BaRuTeO6 (P312, No. 149)
functional: r2SCAN meta-GGA
electron DOS effective mass: 27 m_e
Nc at 300 K: 3.6e+21 per cm³
ΔE to next CB (same spin): 0.00 eV
mh*: 2.6 m_e
valence-band density-of-states effective mass: 5.1 m_e
valence-band effective DOS at 300 K: 2.9e+20 per cm³

MoPt9In2 (P4/mmm, No. 123)
functional: r2SCAN meta-GGA
logarithmic derivative of the magnetic moment with respect to volume: 1.28
bulk modulus under hydrostatic loading: 234 GPa

Y4Si3 (I-43d, No. 220)
functional: r2SCAN meta-GGA
B0: 73 GPa

Y8As3PTe3 (R-3m, No. 166)
functional: r2SCAN+rVV10
partial DOS of Y 4d states at EF per eV and Y atom: 0.72
partial DOS of As 4s states at EF per eV and As atom: 0.003
partial DOS of As 4p states at EF per eV and As atom: 0.074
partial DOS of P 3p states at EF per eV and P atom: 0.037
partial DOS of Te 5s states at EF per eV and Te atom: 0.003
partial DOS of Te 5p states at EF per eV and Te atom: 0.086